Calculated properties

Task: estimate the r2SCAN+rVV10 result for VSe3 (P21/m).
Answer: centroid of the V-projected phonon DOS 233 cm^-1 and centroid of the Se-projected phonon DOS 147 cm^-1

Task: estimate the r2SCAN+rVV10 and r2SCAN result for Ba5OS4 (I4).
Answer: frequency of the most intense IR-active phonon 146 cm^-1, IIR of the strongest band 1219 km/mol, infrared intensity sum 4375 km/mol and maximum polar-mode LO frequency ωLO 307 cm^-1

Task: estimate the r2SCAN result for BaPtGeO6 (P312) (temp. 600 K).
Answer: κL 2.3 W/(m K), phonon thermal conductivity of the isotopically pure crystal 2.3 W/(m K), κph with boundary scattering for 100 nm grains 2.0 W/(m K), lattice thermal diffusivity (D_lat) 0.89 mm²/s, constant-volume volumetric heat capacity ρc_v 2.61 MJ/(m³ K) and Cv-weighted anharmonic phonon linewidth as % of frequency 4.0

Q: What does r2SCAN + SOC give for electrons in Li4(BH4)(NH2)3 (I213)?
A: The thermopower at 900 K for a doping level of 1e+18 cm⁻³ is -576 μV K⁻¹, the thermopower at 900 K for a doping level of 1e+19 cm⁻³ is -379 μV K⁻¹, the thermopower at 900 K for a doping level of 1e+20 cm⁻³ is -190 μV K⁻¹ and the thermopower at 900 K for a doping level of 1e+21 cm⁻³ is -34 μV K⁻¹.

Q: What does HSE06 + SOC give for holes in Ni3Ga7 (Im-3m)?
A: The maximum power factor divided by relaxation time at 300 K is 0.096 ×10¹⁰ W/(m K² s).

Q: What does r2SCAN+rVV10 give for Rb2NaAlAs2 (Ibam) (temp. 300 K)?
A: The κL is 2.1 W/(m K), the phonon thermal conductivity of the isotopically pure crystal is 2.1 W/(m K), the κph with boundary scattering for 100 nm grains is 1.5 W/(m K), the lattice thermal diffusivity (D_lat) is 1.5 mm²/s, the constant-volume volumetric heat capacity ρc_v is 1.39 MJ/(m³ K) and the Cv-weighted anharmonic phonon linewidth as % of frequency is 1.8.

Task: estimate the r2SCAN + SOC result for electrons in Ge3AsP2 (C2/m) (remark: The undoped crystal's own electrons and holes change the coefficient by 10 μV/K or more up to 10¹⁹ per cm³ at 900 K, and the second set's often at heavier doping and lower temperature too. Those values hang on the gap, and on giving electrons and holes the same relaxation time. r2SCAN usually makes a gap too narrow. HSE06 gives these bands a gap of 1.07 eV).
Answer: thermopower at 900 K for a doping level of 1e+18 cm⁻³ -268 μV K⁻¹, thermopower at 900 K for a doping level of 1e+19 cm⁻³ -494 μV K⁻¹, thermopower at 900 K for a doping level of 1e+20 cm⁻³ -320 μV K⁻¹ and thermopower at 900 K for a doping level of 1e+21 cm⁻³ -153 μV K⁻¹

Q: What does r2SCAN give for CuAlTeSe (I2_12_12_1) (temp. 300 K)?
A: The phonon thermal conductivity along the a axis is 4.7 W/(m K), the lattice contribution to the b-axis thermal conductivity is 4.9 W/(m K) and the c-axis lattice thermal conductivity is 5.0 W/(m K).

Task: estimate the r2SCAN+U result for Co3Cr4(PO4)6 (P-1) (at 600 K).
Answer: κL ∥ a (within one 100 nm grain) 2.9 W/(m K), lattice contribution to the thermal conductivity along b within one grain of size 100 nm 2.5 W/(m K) and lattice thermal conductivity κL of an individual 100 nm crystallite along the c axis 2.6 W/(m K)

Q: What does r2SCAN give for β-strontium cyanamide (R-3m)?
A: The constant-volume temperature coefficient of the bandgap at 300 K is -0.96 meV/K, the band gap ZPR at fixed lattice parameters is -399 meV and the fixed-lattice el-ph ΔEg(300 K) including ZPR is -577 meV.

Task: estimate the HSE06 + SOC result for holes in Na2MgSi5O12 clinopyroxene (remark: The holes are so heavy that they may hop rather than move in bands, which the calculation assumes).
Answer: maximum power factor divided by relaxation time at 300 K 5.5 ×10¹⁰ W/(m K² s), maximum power factor divided by relaxation time at 600 K 7.1 ×10¹⁰ W/(m K² s) and maximum power factor divided by relaxation time at 900 K 7.5 ×10¹⁰ W/(m K² s)

Task: estimate the r2SCAN result for Ca2Zn2As3 (C2/m).
Answer: rms atomic displacement of calcium per Cartesian direction at 298 K 0.102 angstrom, rms atomic displacement of zinc per Cartesian direction at 298 K 0.106 angstrom and rms atomic displacement of arsenic per Cartesian direction at 298 K 0.091 angstrom